Calculated properties

Crystal; Symmetry; Theory; Result
Na3BiO(OH)4·2H2O; P-1; r2SCAN+rVV10; "elastic constant (C44) 7.8 GPa; elastic constant (C55) 9.0 GPa; elastic constant (C66) 34.1 GPa; elastic constant (C14) 1.6 GPa; elastic constant (C15) 1.4 GPa; elastic constant (C16) -2.3 GPa"
Co2Ni8Ir; C2/m; r2SCAN meta-GGA; "elastic constant (C44) 161 GPa; elastic constant (C55) 82.2 GPa; elastic constant (C66) 155 GPa; elastic constant (C15) -21.3 GPa; elastic constant (C25) -15.0 GPa; elastic constant (C35) 31.1 GPa"
SrSb2F12; P-1; r2SCAN+rVV10; "elastic constant (C45) 2.7 GPa; elastic constant (C46) -0.9 GPa; elastic constant (C56) -5.9 GPa"
Cu3NiO(PO4)2; P21/c; r2SCAN+U; "elastic constant (C44) 48.1 GPa; elastic constant (C55) 68.3 GPa; elastic constant (C66) 56.2 GPa; elastic constant (C15) 2.0 GPa; elastic constant (C25) -4.4 GPa; elastic constant (C35) -6.4 GPa"
Sc4Co2CuGa; R-3m; r2SCAN meta-GGA; "elastic constant (C11) 177 GPa; elastic constant (C12) 58.8 GPa; elastic constant (C13) 45.5 GPa; elastic constant (C33) 189 GPa; elastic constant (C44) 51.2 GPa; elastic constant (C14) -14.9 GPa"
CsLa(CO3)2; C2/c; r2SCAN meta-GGA; "elastic constant (C11) 96.8 GPa; elastic constant (C12) 76.8 GPa; elastic constant (C13) 27.2 GPa; elastic constant (C22) 93.7 GPa; elastic constant (C23) 22.7 GPa; elastic constant (C33) 65.0 GPa"
SrMg5Sb4; P-3m1; r2SCAN+rVV10; "elastic constant (C11) 80.1 GPa; elastic constant (C12) 36.8 GPa; elastic constant (C13) 22.6 GPa; elastic constant (C33) 81.3 GPa; elastic constant (C44) 20.3 GPa; elastic constant (C14) -4.4 GPa"
Ti2Se3; R-3c; r2SCAN meta-GGA; "elastic constant (C11) 133 GPa; elastic constant (C12) 48.0 GPa; elastic constant (C13) 63.3 GPa; elastic constant (C33) 140 GPa; elastic constant (C44) 59.7 GPa; elastic constant (C14) -9.4 GPa"
Rb3BaBi(P2O7)2; P21; r2SCAN meta-GGA; "elastic constant (C11) 53.3 GPa; elastic constant (C12) 25.1 GPa; elastic constant (C13) 22.1 GPa; elastic constant (C22) 74.1 GPa; elastic constant (C23) 26.3 GPa; elastic constant (C33) 52.6 GPa"
LiErS2; R-3m; r2SCAN meta-GGA; "elastic constant (C11) 127 GPa; elastic constant (C12) 33.2 GPa; elastic constant (C13) 22.8 GPa; elastic constant (C33) 82.3 GPa; elastic constant (C44) 22.8 GPa; elastic constant (C14) -5.5 GPa"
Ca2Pd5Zn5; Pmmm; r2SCAN meta-GGA; "elastic constant (C11) 206 GPa; elastic constant (C12) 77.3 GPa; elastic constant (C13) 85.1 GPa; elastic constant (C22) 144 GPa; elastic constant (C23) 63.3 GPa; elastic constant (C33) 141 GPa"
BaCaSn3; Cmce; r2SCAN meta-GGA; "elastic constant (C44) 21.3 GPa; elastic constant (C55) 21.6 GPa; elastic constant (C66) 23.5 GPa"
La4AgGeN; Cmcm; r2SCAN meta-GGA; "elastic constant (C11) 103 GPa; elastic constant (C12) 47.8 GPa; elastic constant (C13) 36.3 GPa; elastic constant (C22) 105 GPa; elastic constant (C23) 45.6 GPa; elastic constant (C33) 103 GPa"
Ca3Pt2Au; Cmmm; r2SCAN meta-GGA; "elastic constant (C11) 112 GPa; elastic constant (C12) 44.4 GPa; elastic constant (C13) 50.0 GPa; elastic constant (C22) 113 GPa; elastic constant (C23) 51.6 GPa; elastic constant (C33) 110 GPa"
RhSiTe3; R-3; r2SCAN+rVV10; elastic constant (C15) -6.0 GPa
NiWO4; C2/m; r2SCAN+U; "elastic constant (C11) 213 GPa; elastic constant (C12) 115 GPa; elastic constant (C13) 110 GPa; elastic constant (C22) 203 GPa; elastic constant (C23) 104 GPa; elastic constant (C33) 246 GPa"